| Compound | System | Theory | Remark | Mean energy of the third-lowest minority-spin Nb d level in the conduction band (above the valence band edge) [eV] | Bottom of the third-lowest minority-spin Nb d level in the conduction band (above the valence band edge) [eV] | Top of the third-lowest minority-spin Nb d level in the conduction band (above the valence band edge) [eV] | Filling of the third-lowest minority-spin Nb d level in the conduction band [%] | Share on Nb of the third-lowest minority-spin Nb d level in the conduction band [%] |
|---|---|---|---|---|---|---|---|---|
| niobium-doped P6₃mc ZnO with 2.08% substitution on the zinc sublattice (8.8×10²⁰ dopant atoms/cm³) | periodic array of neutral dopants, at the undoped r2SCAN lattice, site symmetry m, no spin-orbit coupling | DFT (r2SCAN) | not checked against measurements; another form is close in energy, and other methods may prefer it | 4.34 | 3.80 | 4.96 | 0.0 | 48 |